DFT results

| Formula | Space group | Case | Functional | Remark | Result |
|---|---|---|---|---|---|
| ZrNi3Si2 | P6/mmm, hexagonal | - | HSE | doubtful | G_VRH 121.3 GPa; VRH-averaged elastic modulus E 300.4 GPa; elastic constant C11 340.1 GPa; elastic constant C12 92.13 GPa; elastic constant C13 110.6 GPa; elastic constant C33 431.3 GPa |
| Zn6S3Se2Te | P3m1 | -0.75% biaxial strain in the (0001) plane | HSE | - | calculated band gap Eg 1.20 eV |